When cubic Sc₃InN₄ (No. 215) (-0.5% biaxial strain in the (111) plane) is calculated with PBE, the lattice parameter a is 4.920 Å, the theoretical density is 4.261 g/cm³, the ⟨d_NN⟩ is 2.119 Å, the minimum first-shell distance around N is 2.108 Å, the maximum first-shell N–neighbour separation r_max is 2.197 Å and the ε_zz (z normal to the (111) plane) is 0.405 %. We ran PBE on tetragonal ZrCuInBi (No. 129) (+2% biaxial strain in the (001) plane) and found that its lattice parameter a is 4.256 Å, its cell parameter along the c axis is 9.604 Å, its theoretical density is 9.135 g/cm³, its ⟨d_NN⟩ is 2.914 Å, its minimum first-shell distance around Bi is 2.790 Å and its maximum first-shell Bi–neighbour separation r_max is 3.069 Å. We ran rev-vdW-DF2 on trigonal HfPdTe₄ (No. 164) and found that its lattice parameter a is 3.993 Å, its cell parameter along the c axis is 12.00 Å, its theoretical density is 7.967 g/cm³ and its ⟨d_NN⟩ is 2.793 Å. When tetragonal TiTaC₂ (No. 123) is calculated with PBEsol, the lattice parameter a is 3.097 Å, the cell parameter along the c axis is 4.372 Å, the theoretical density is 10.01 g/cm³, the ⟨d_NN⟩ is 2.186 Å, the minimum first-shell distance around Ta is 2.186 Å and the maximum first-shell Ta–neighbour separation r_max is 2.190 Å. When trigonal Al₂AsSb (No. 156) is calculated with PBEsol, the lattice parameter a is 4.172 Å, the cell parameter along the c axis is 6.880 Å, the theoretical density is 4.013 g/cm³ and the ⟨d_NN⟩ is 2.519 Å. When monoclinic HgZn₅S₄Se₂ (No. 8) is calculated with r2SCAN, the lattice parameter a is 20.52 Å, the lattice parameter b is 3.904 Å, the cell parameter along the c axis is 6.457 Å, the theoretical density is 5.226 g/cm³, the ⟨d_NN⟩ is 2.375 Å and the cell angle beta (conventional cell) is 90.40 degrees. We ran PBE on rhombohedral Zn₇S₂Se₅ (No. 160) (+2.25% uniaxial strain along [0001]) and found that its lattice parameter a is 3.978 Å, its cell parameter along the c axis is 70.12 Å, its theoretical density is 4.753 g/cm³, its ⟨d_NN⟩ is 2.442 Å, its minimum first-shell distance around Zn is 2.383 Å and its maximum first-shell Zn–neighbour separation r_max is 2.516 Å. We ran PBEsol on monoclinic In₂Ga₂As₃Sb (No. 6) (+1% biaxial strain in the (001) plane) and found that its lattice parameter a is 6.016 Å, its lattice parameter b is 4.260 Å, its cell parameter along the c axis is 8.467 Å, its theoretical density is 5.476 g/cm³, its ⟨d_NN⟩ is 2.535 Å and its minimum first-shell distance around In is 2.637 Å. We ran r2SCAN on orthorhombic V₂H (No. 21) (-0.8% biaxial strain in the (100) plane) and found that its lattice parameter a is 3.100 Å, its lattice parameter b is 4.317 Å, its cell parameter along the c axis is 4.322 Å, its theoretical density is 5.909 g/cm³, its ⟨d_NN⟩ is 1.769 Å and its minimum first-shell distance around V is 1.769 Å. When cubic TiSi (No. 221) (at 1.5 GPa) is calculated with PBEsol, the lattice parameter a is 3.067 Å, the theoretical density is 4.370 g/cm³, the ⟨d_NN⟩ is 2.656 Å and the mean Ti-site bond distance (CN = 8) is 2.656 Å. When TiSi (orthorhombic, Pnma) at ambient pressure is measured, the density is 4.34 g/cm³ (printed as specific gravity). We ran PBEsol on orthorhombic TaWMoP₃ (No. 38) and found that its lattice parameter a is 3.214 Å, its lattice parameter b is 3.237 Å, its cell parameter along the c axis is 16.86 Å, its theoretical density is 10.49 g/cm³, its ⟨d_NN⟩ is 2.459 Å and its minimum first-shell distance around W is 2.452 Å. When orthorhombic CdZnSSe (No. 25) (-0.8% biaxial strain in the (001) plane) is calculated with PBE, the lattice parameter a is 4.042 Å, the lattice parameter b is 4.091 Å, the cell parameter along the c axis is 5.943 Å, the theoretical density is 4.881 g/cm³, the ⟨d_NN⟩ is 2.457 Å and the minimum first-shell distance around S is 2.392 Å. We ran r2SCAN on monoclinic SiGe₅N₈ (No. 6) (-3% biaxial strain in the (001) plane) and found that its lattice parameter a is 7.724 Å, its lattice parameter b is 2.962 Å, its cell parameter along the c axis is 8.058 Å, its theoretical density is 5.158 g/cm³, its ⟨d_NN⟩ is 1.784 Å and its minimum first-shell distance around Si is 1.731 Å. When monoclinic MnZnS₂ (No. 8) is calculated with PBEsol, the lattice parameter a is 6.488 Å, the lattice parameter b is 3.813 Å, the cell parameter along the c axis is 6.670 Å, the theoretical density is 3.922 g/cm³, the ⟨d_NN⟩ is 2.306 Å and the cell angle beta (conventional cell) is 108.8 degrees. When La2ScAlO6 (P4/mmm) (at 5 GPa) is calculated with PBE, the lattice parameter a is 3.937 Å, the cell parameter along the c axis is 7.738 Å, the theoretical density is 6.171 g/cm³, the ⟨d_NN⟩ is 2.071 Å and the mean Sc-site bond distance (CN = 6) is 1.998 Å. When monoclinic BaSrGa₄Te₈ (No. 5) (+0.75% uniaxial strain along [001]) is calculated with PBEsol, the lattice parameter a is 10.62 Å, the lattice parameter b is 8.261 Å, the cell parameter along the c axis is 10.70 Å, the theoretical density is 5.532 g/cm³, the ⟨d_NN⟩ is 2.759 Å and the minimum first-shell distance around Ga is 2.643 Å. We ran PBEsol on orthorhombic Zr₂Ti₂NbN₅ (No. 71) (at 8 GPa) and found that its lattice parameter a is 3.073 Å, its lattice parameter b is 4.369 Å, its cell parameter along the c axis is 15.38 Å, its theoretical density is 7.093 g/cm³, its ⟨d_NN⟩ is 2.150 Å and its minimum first-shell distance around Ti is 2.130 Å. When hexagonal Ge₃Si (No. 187) (+1% uniaxial strain along [0001]) is calculated with PBEsol, the lattice parameter a is 3.961 Å, the cell parameter along the c axis is 13.14 Å, the theoretical density is 4.576 g/cm³, the ⟨d_NN⟩ is 2.423 Å, the minimum first-shell distance around Si is 2.385 Å and the maximum first-shell Si–neighbour separation r_max is 2.425 Å. When monoclinic Ga₈P₃As₂Sb₃ (No. 6) (+2.4% biaxial strain in the (100) plane) is calculated with PBE, the lattice parameter a is 7.088 Å, the lattice parameter b is 8.451 Å, the cell parameter along the c axis is 7.320 Å, the theoretical density is 4.700 g/cm³, the ⟨d_NN⟩ is 2.498 Å and the minimum first-shell distance around Sb is 2.610 Å. When LiNbO3-type LiTaO₃ (-0.8% uniaxial strain along [0001]) is calculated with PBEsol, the lattice parameter a is 5.152 Å, the cell parameter along the c axis is 13.66 Å, the theoretical density is 7.484 g/cm³, the ⟨d_NN⟩ is 1.940 Å, the minimum first-shell distance around Li is 2.038 Å and the maximum first-shell Li–neighbour separation r_max is 2.280 Å. Experiment gives unstrained LiTaO3 (R3c) a density of 7450 kg/m³ (single crystal, trigonal 3m). Experiment gives unstrained LiTaO3 (rhombohedral R3c) a = 5.154, c = 13.784 Å. We ran PBE on rhombohedral Li₈HfO₆ (No. 148) and found that its lattice parameter a is 5.492 Å, its cell parameter along the c axis is 15.48 Å, its theoretical density is 4.065 g/cm³, its ⟨d_NN⟩ is 1.942 Å, its minimum first-shell distance around O is 1.895 Å and its maximum first-shell O–neighbour separation r_max is 2.139 Å. When Ba4Fe2In2O9 (Fmmm) is calculated with PBE+U, the lattice parameter a is 8.456 Å, the lattice parameter b is 8.711 Å and the cell parameter along the c axis is 16.16 Å. We ran PBEsol on trigonal Ba₂CoCuO₆ (No. 164) (-1.5% uniaxial strain along [0001]) and found that its lattice parameter a is 5.637 Å, its cell parameter along the c axis is 4.739 Å, its theoretical density is 6.280 g/cm³, its ⟨d_NN⟩ is 2.061 Å, its minimum first-shell distance around Co is 1.864 Å and its maximum first-shell Co–neighbour separation r_max is 1.864 Å. We ran PBE+U on rhombohedral CoGaAl₂O₆ (No. 146) and found that its lattice parameter a is 4.875 Å and its cell parameter along the c axis is 13.24 Å.